Simulation summary

Compound; Space group; Theory; Real relative permittivity (n² − k²) at 633 nm; Dielectric loss factor ε″ at 633 nm wavelength
CoGe3Sr; I4mm; DFT-r2SCAN; -0.42; 17
Al3MoRu4; P4/mmm; DFT-r2SCAN; 16; 26
AuPtSn2; P-3m1; DFT-r2SCAN; -15; 26
Au3BiCa4; I4/mmm; DFT-r2SCAN; -12; 19
AlC2PTa4; P-6m2; DFT-r2SCAN; 5.6; 18
Al11CuLa; C2/m; DFT-r2SCAN; -33; 29
Al2Mg2Zn3; C2/m; DFT-r2SCAN; -29; 32
Al3CoSc3Sn2; P-62m; DFT-r2SCAN; 11; 20